Q: What does HSE06 give for a (11-20)-cut slab of CMn2Zn (approximately 8 Å thick, indexed in the unit cell of the ordered structure)?
A: The calculated band gap is 0.0 eV.

Q: What does rVV10 give for neutral Cu at an interstitial site in Pt2S2SeTe in Cm (supercell size: 36 atoms, reference: pure elements)?
A: The formation energy is 1.3 eV.

Q: What does PBEsol give for GeSe2Te3Y6 in C2/m?
A: The calculated band gap is 0.0 eV.

Q: What does PBEsol give for a Fe-for-Mn substitution in CrB-type manganese monoboride (substituted fraction x = 1/12)?
A: The density of states within about 0.4 eV of the Fermi level is 0.646 states/eV per atom, the spin polarisation near the Fermi level is 16.36 %, the net spin moment of the cell is 19.27 μB and the largest spin moment on one atom is 1.656 μB.

Task: estimate the HSE06 result for SbTiV2 in P42/mmc.
Answer: density of states within about 0.4 eV of the Fermi level 0.824 states/eV per atom

Q: What does r2SCAN give for an AsScY(100) slab in P4/nmm (10.2 Å thick)?
A: The density of states within about 0.2 eV of the Fermi level is 0.992 states/eV per atom.

Q: What does HSE06 give for AlNi4Y in Cmmm?
A: The density of states within about 0.4 eV of the Fermi level is 0.378 states/eV per atom.

Task: estimate the vdW-DF-cx result for the neutral Pt vacancy in AuMg4PtRh2 in R-3m (supercell size: 32 atoms, reference: pure elements) (remark: doubtful: it includes the strain energy of another functional's geometry).
Answer: formation energy 2.2 eV

Task: estimate the HSE06 result for an Au-for-Ga substitution in chalcopyrite copper thiogallate (x_Au = 12.5%).
Answer: calculated widest gap near the Fermi level 1.698 eV, calculated gap between filled and empty levels 0.000 eV and largest spin moment on one atom 0.000 μB
When undoped CuGaS2 (chalcopyrite, I-42d) is measured, the band gap is 2.5 eV (298 K).

Q: What does PBEsol+DMFT give for the neutral H vacancy (site 2 of 3) in MnC6N6H8O2 in C2/m (46 atoms/cell)?
A: The largest lasting moment of a d shell in the paramagnet is 4.788 μB and the largest instantaneous moment of a d shell is 4.809 μB.

Q: What does SCAN+rVV10 give for CP3Se3Y8 in R-3m?
A: The density of states within about 0.4 eV of the Fermi level is 0.450 states/eV per atom.

Q: What does r2SCAN+rVV10 give for an AuNb2(100) slab in P4/nmm (10.1 Å thick)?
A: The surface energy is 2.5 J/m².

Q: What does PBEsol give for RbAuS2 in P4/mbm?
A: The volume is 26 Å³ per atom.

Task: estimate the MACE-MPA-0 (machine-learned potential) result for a Nb5Sn(100) slab in Cmmm (9.2 Å thick).
Answer: surface energy 1.9 J/m²

Task: estimate the PBEsol result for a (010) film of TaIr2 (about 12 Å thick, with Au for the outermost Ir).
Answer: mean distance to the nearest neighbour 2.708 Å, height between the outermost atoms 9.997 Å and distance from a replaced site to the nearest atom of the rest of the film 2.749 Å

Q: What does HSE06 give for the neutral O vacancy (site 2 of 3) in NiO6PbTl2 in C2 (supercell size: 30 atoms, reference: pure elements) (remark: doubtful: it includes the strain energy of another functional's geometry)?
A: The formation energy is 0.9 eV.

Task: estimate the r2SCAN result for cubic dititanium carbide.
Answer: density of states within about 0.4 eV of the Fermi level 0.503 states/eV per atom

Task: estimate the r2SCAN result for a P-for-S substitution in CuFSSr in P4/nmm (substituted fraction x = 1/8).
Answer: substitution energy 1.5 eV

Task: estimate the r2SCAN+SOC result for the (11-20) surface of Hf4GaAsN2 in P-6m2 (8.2 Å film).
Answer: density of states within about 0.2 eV of the Fermi level 0.474 states/eV per atom

Task: estimate the PET-OMat-S (machine-learned potential) result for Y substituting for La in orthorhombic LaInO3 in Pnma (1 in 8).
Answer: substitution energy 0.1 eV

Task: estimate the PET-MAD-S 1.6 (machine-learned potential) result for an Al4As3GaSb2(100) slab in I-4m2 (6.2 Å thick).
Answer: surface energy 0.7 J/m²

Q: What does vdW-DF-C09 give for a Hg-for-In substitution (site 4 of 4) in Ca2In9La in P4/mmm (substituted fraction x = 1/18) (remark: doubtful: it includes the strain energy of another functional's geometry)?
A: The substitution energy is -0.5 eV.

Task: estimate the TPSS result for I4InK2Na in P2/m.
Answer: calculated widest gap near the Fermi level 2.995 eV and calculated gap between filled and empty levels 2.995 eV

Task: estimate the r2SCAN+rVV10 result for a neutral In-on-Ti antisite defect (next to 4 In and 4 Ti) in InTi3 in Fm-3m (32 atoms/cell).
Answer: density of states within about 0.4 eV of the Fermi level 0.832 states/eV per atom, spin polarisation near the Fermi level -17.13 % and largest spin moment on one atom 1.585 μB

Task: estimate the PBEsol result for Fe2MnNi5Pd4 in P4/mmm.
Answer: bulk modulus 207 GPa

Q: What does PBEsol give for the neutral Sb vacancy (next to 3 Ga and 1 In) in GaIn2PSb2 in P3m1 (24 atoms/cell)?
A: The calculated gap between filled and empty levels is 0.000 eV.

Task: estimate the HSE06 result for an Ag2O6TeZn2(010) slab in C2/m (13.8 Å thick).
Answer: surface energy 0.5 J/m²

Q: What does PBEsol give for Zr2V2MoIr in Cmcm?
A: The volume is 16 Å³ per atom.

Q: What does PBEsol give for Sr substituting for Zr in c-Zr3N4 in I-43d (1 in 12)?
A: The calculated widest gap near the Fermi level is 0.845 eV and the calculated gap between filled and empty levels is 0.000 eV.
When undoped Zr3N4 (cubic (c-Zr3N4), I-43d) is measured, the band gap is 1.6 eV.

Q: What does LDA give for W substituting for Ti in Ti6N in C2/m (1 in 24)?
A: The density of states within about 0.4 eV of the Fermi level is 1.007 states/eV per atom.

Q: What does GAM give for a neutral Ca interstitial in CaLaAl2Si2 in P-3m1 (24-atom cell) (remark: doubtful: it relaxed to a cell whose proportions differ from the given one's by over 8%)?
A: The density of states within about 0.4 eV of the Fermi level is 0.439 states/eV per atom.

Task: estimate the HISS result for the (110) surface of AgAt in F-43m (9.4 Å film).
Answer: calculated band gap 2.5 eV